DFT results

gas-phase ligand exchange Rh(CH2CHCHCH2)Cp + AlH3 → RhH(CH2CHCHCH2) + AlH2Cp by transition-state theory with Eckart tunneling on r2SCAN-D4//ωB97X-D3(BJ) (remark: not checked against measurements; in ωB97M-V at 300 °C it's limited by the products' separation, so only an upper bound; one step's saddle wasn't found in DFT) -> log10 of the bimolecular rate constant in cm³/(molecule·s) at 100 °C (high-pressure limit) -28.6, log10 of the bimolecular rate constant in cm³/(molecule·s) at 200 °C (high-pressure limit) -23.9, log10 of the bimolecular rate constant in cm³/(molecule·s) at 300 °C (high-pressure limit) -20.9, log10 of the bimolecular rate constant in cm³/(molecule·s) at 400 °C (high-pressure limit) -18.8
non-crystalline In₂O₃, O atom (bonded to 4 In; 2.81 Å from the defect) at an O vacancy (charge 0; the missing O was bonded to 3 In; nearest metals In at 1.7 Å, In at 2.1 Å, In at 2.3 Å, In at 3.3 Å and In at 4.0 Å) by HSE06 on r2SCAN geometries (remark: such values missed their lab check; a learned potential made the glass; the structure isn't a minimum in HSE06; it may ionize in a larger cell; the sign means little, as η is near 1) -> C_Q(¹⁷O) -4.23 MHz